Calculated properties

## one Re atom on free-standing monolayer 1H-MoTe2 with O in place of one Te of the upper face, at the transition state for passing through
r2SCAN+rVV10 results
ΔE_def(sheet): 5.18 eV

## one In atom on free-standing pristine monolayer 1H-WSe2, at 2% biaxial tension, at the transition state for crossing the sheet
r2SCAN+rVV10 results
ΔE_def(sheet): 6.16 eV

## one Zr atom on free-standing pristine monolayer GaSe, at the transition state for passing through
r2SCAN+rVV10 results
ΔE_def(sheet): 4.08 eV

## single Cd adatom on a free-standing pristine GaS monolayer, at the transition state for crossing the sheet
r2SCAN+rVV10 results
ΔE_def(sheet): 3.65 eV

## one S atom on free-standing graphene with a single C vacancy whose 3 rim atoms are replaced by N, translocation transition state
r2SCAN+rVV10 results
remark: bonds of the sheet break open
energy cost of deforming the sheet: 3.98 eV
net spin magnetisation: 1 μB

## one Mn atom on free-standing monolayer InSe with one Se vacancy in the upper face, at the transition state for passing through
r2SCAN+rVV10 results
ΔE_def(sheet): 1.71 eV

## one Li atom on free-standing pristine monolayer 1H-WSe2, at 6% biaxial tension, at the transition state for passing through
r2SCAN+rVV10 results
ΔE_def(sheet): 1.73 eV

## isolated Nb atom on free-standing monolayer octahedral (1T) PtSe2 with one Pt site vacant, at the transition state for crossing the sheet
r2SCAN+rVV10 results
ΔE_def(sheet): 2.91 eV

## one Hf atom on free-standing monolayer 1H-MoSe2 with two neighbouring empty Se columns, at the transition state for passing through
r2SCAN+rVV10 results
ΔE_def(sheet): 2.16 eV

## Hf single atom on freestanding graphene with a one-hexagon pore whose 6 edge atoms are singly passivated by F, at the transition state for crossing the sheet
r2SCAN+rVV10 results
ΔE_def(sheet): 2.25 eV

## V adatom on free-standing single-layer hexagonal BN with an SW defect, at the transition state for crossing the sheet
r2SCAN+rVV10 results
remark: the atom heals the defect
ΔE_def(sheet): 0.87 eV